Calculated properties

α-cristobalite SiO<sub>2</sub>(101) surface with 4.9 single silanol groups per nm², band of the O-H stretch of OH bonded to Si (one mode per cell) at the reacting site before the step O-Ru(C5H5)* + HCOOH → O-Ru(O2CH)* + CpH (earlier: RuCp2 binds at O-H and loses Cp as CpH), 1.6 nm² supercell by DFT-PBEsol => mean length of the stretching bonds 0.978 Å